DFT results

ωB97M-V//ωB97X-D3(BJ) predicts that the gas-phase abstraction Ti(N(CH3)2)2Cl2 + SiH3 → Ti(N(CH3)2)2Cl + SiH3Cl has a Eckart tunneling factor at the highest transition state (100 °C) of 1, a Eckart tunneling factor at the highest transition state (200 °C) of 1, a Eckart tunneling factor at the highest transition state (300 °C) of 1 and a Eckart tunneling factor at the highest transition state (400 °C) of 1.
DFT (r2SCAN) gives an O atom (bonded to 4 In; 3.28 Å from the defect) at interstitial H (charge -1; as H on metal; nearest metals In at 1.7 Å, In at 2.5 Å, In at 3.1 Å, In at 3.3 Å and In at 3.4 Å) in amorphous In-Zn oxide (In:Zn = 5:1) (remark: not checked against measurements; a learned potential made the glass; usually not the lowest form at this charge; includes a lasting rearrangement of the glass; without the cell's charged background, about 0.2 eV higher per unit of positive charge; with the core hole its sign may differ) an initial-state O 1s binding-energy shift (relative to its element's mean in the defect-free film) of 0.11 eV and an initial-state O 1s binding-energy shift (relative to the same atom without the defect) of -0.12 eV.